DFT results

When Li₂AuCuTe₂ (space group P6̄m2) is calculated with DFT (PBEsol), the lowest optical phonon at the zone centre (negative if imaginary) is -80.54 cm⁻¹.